First-principles data

Q: What does r2SCAN+rVV10 give for the reaction Co(CO)3(NO) → Co(CO)2(NO)* + CO on a-SiO<sub>2</sub> with a surface OH coverage of 4.1 per nm² (1.45 nm² of surface per supercell) (remark: one patch of a glass that a learned potential made; the slab has a lower form)?
A: The d<sub>TS</sub>(Co–O) of the bond formed in the reaction is 2.42 Å, the Co–C separation at the saddle point for the bond that breaks is 2.87 Å, the lower bound on the saddle-point imaginary frequency is 53 cm-1 and the ZPE correction to E<sub>TS</sub> (reference: separated reactants) is -0.06 eV.